Task: estimate the B2GP-PLYP-D3(BJ)//ωB97X-D3(BJ) result for the gas-phase dissociative electron attachment e⁻ + VO(OiPr)3 → V(OiPr)3 + O⁻ (remark: not checked against measurements).
Answer: 0 K thermochemical limit for the reaction 5.68 eV

Q: What does CCSD(T)//ωB97X-D3(BJ) give for the gas-phase dissociative electron attachment e⁻ + AlH(nBu) → AlH⁻ + nBu (remark: not checked against measurements)?
A: The 0 K thermochemical limit for the reaction is 1.53 eV.

Q: What does r2SCAN-D4//ωB97X-D3(BJ) give for the reaction MgCl(OH)(g) + e⁻ → Mg(OH)⁺(g) + Cl(g) + 2e⁻ (remark: not checked against measurements)?
A: The 0 K thermochemical limit for the reaction is 12.21 eV.

Q: What does CCSD(T)//ωB97X-D3(BJ) give for dissociative electron ionisation of an isolated TiOBr molecule giving neutral TiBr, O⁺ and 2 outgoing electrons (remark: not checked against measurements; a large triples correction)?
A: The 0 K thermochemical limit for the reaction is 20.77 eV.

Task: estimate the r2SCAN-D4//ωB97X-D3(BJ) result for the gas-phase ion-pair formation e⁻ + CaBr2 → CaBr⁺ + Br⁻ + e⁻ (remark: not checked against measurements).
Answer: 0 K thermochemical limit for the reaction 6.98 eV

Task: estimate the PBE0-D3(BJ)//ωB97X-D3(BJ) result for the gas-phase ion-pair formation e⁻ + SiMe2(OH) → SiMe2⁺ + OH⁻ + e⁻ (remark: not checked against measurements).
Answer: 0 K thermochemical limit for the reaction 10.35 eV

Q: What does ωB97M-V//ωB97X-D3(BJ) give for the gas-phase dissociative electron attachment e⁻ + Hdmamp → dmamp⁻ + H (parent molecule: 1-dimethylamino-2-methyl-2-propanol, dmamp: 1-dimethylamino-2-methyl-2-propoxyl radical) (remark: not checked against measurements)?
A: The 0 K thermochemical limit for the reaction is 2.52 eV.

Task: estimate the PBE0-D3(BJ)//ωB97X-D3(BJ) result for the gas-phase dissociative ionization e⁻ + Sn(OH)(Me-amd) → Sn(Me-amd) + OH⁺ + 2 e⁻ (Me-amd: N,N'-dimethylacetamidinato) (remark: not checked against measurements).
Answer: 0 K thermochemical limit for the reaction 16.73 eV